Computed values

DFT (r2SCAN) gives oxygen vacancy (V_O) in low-density amorphous InGaZnO4 (ρ = 5.53 g/cm³) (168-atom supercell, sample 4, EF at the CBM, referenced to ½O2) (remark: a learned potential made the glass; not checked against measurements; corrected for the glass's own relaxation) a lowest formation energy plus long-range migration barrier (charge +2) of 3.66 eV.